formula; system; method; remark; surface density of contacts between the film's Al and the electrode's Mo [per nm²]; d_min(Al_film–Mo_electrode) [Å]; mean interfacial bond length between film Al and electrode Mo [Å]
wurtzite Al0.67Sc0.33N(0001) film sandwiched between two Mo(110) electrodes under short-circuit boundary conditions; 8 cation planes thick, ordered alloy with zigzag chains of the rarer cation, bcc Mo strained to fit the film, abrupt single-domain model, with 1 N removed and 1 O added for each outermost cation at its top interface, polarized away from the top interface, at the interface that the polarization points away from; r2SCAN+rVV10; not checked against measurements; 8.4; 3.05; 3.16